Simulation summary

oxygen vacancy (V_O) close to the interface between amorphous HfO2 and amorphous InGa3Zn2O8, 1.0 Å into the amorphous HfO2 from interface 1, total charge +2, reaction: H in the O vacancy + H on a nearby anion → the vacancy + H2
functional: r2SCAN
remark: one path at one site in one model; the H2 is bound to the site; the reactants have a lower arrangement; only H's modes are counted, with one too many at the saddle; not checked against measurements
ZPE correction to E_a,fwd with ordinary hydrogen (protium): -0.103 eV
zero-point energy of the transition state minus that of the reactant state, with deuterium: -0.073 eV
ΔZPE of the reverse barrier with hydrogen: -0.032 eV
zero-point shift of the backward barrier, ²H: -0.023 eV
change in reaction energy due to zero-point energy, for hydrogen: -0.071 eV
reaction-energy shift from zero-point motion for ²H: -0.050 eV

O_3≡Si• defect near the interface of SiO2 on the polar faces of 4H-SiC, 4.6 Å into the amorphous SiO2 from interface 1, the Si face, (0001), of 4H-SiC against SiO2, total charge 0, reaction: Si-H → bare Si + H on a nearby anion
functional: r2SCAN
remark: one path at one site in one model; only H's modes are counted; the same calculation in HSE06 missed its lab check
ZPE correction to E_a,fwd with ordinary hydrogen (protium): -0.077 eV
zero-point energy of the transition state minus that of the reactant state, with deuterium: -0.055 eV
ΔZPE of the reverse barrier with hydrogen: -0.135 eV
zero-point shift of the backward barrier, ²H: -0.096 eV
change in reaction energy due to zero-point energy, for hydrogen: 0.058 eV
reaction-energy shift from zero-point motion for ²H: 0.041 eV

Ga dangling bond back-bonded to three N atoms near the interface of Si3N4 on the polar faces of GaN, 0.6 Å into the GaN from interface 1, the Ga face, (0001), of GaN against Si3N4, total charge 0, reaction: Ga-H + H′2 → Ga-H′ + HH′
functional: r2SCAN
remark: one path at one site in one model; the H2 is bound to the site; the end is hardly a minimum; only H's modes are counted, with one too many at the saddle; not checked against measurements
ZPE correction to E_a,fwd with ordinary hydrogen (protium): 0.043 eV
zero-point energy of the transition state minus that of the reactant state, with deuterium: 0.030 eV
ΔZPE of the reverse barrier with hydrogen: -0.008 eV
zero-point shift of the backward barrier, ²H: -0.006 eV
change in reaction energy due to zero-point energy, for hydrogen: 0.051 eV
reaction-energy shift from zero-point motion for ²H: 0.036 eV

V_O near the a-SiO2/a-InGaZnO4 interface, model 2, 1.2 Å into the amorphous InGaZnO4 from interface 1, total charge +1, reaction: H in the O vacancy → the vacancy + H on a nearby anion
functional: r2SCAN
remark: one path at one site in one model; the products have a lower arrangement; only H's modes are counted; not checked against measurements
ZPE correction to E_a,fwd with ordinary hydrogen (protium): -0.059 eV
zero-point energy of the transition state minus that of the reactant state, with deuterium: -0.042 eV
ΔZPE of the reverse barrier with hydrogen: -0.181 eV
zero-point shift of the backward barrier, ²H: -0.128 eV
change in reaction energy due to zero-point energy, for hydrogen: 0.122 eV
reaction-energy shift from zero-point motion for ²H: 0.086 eV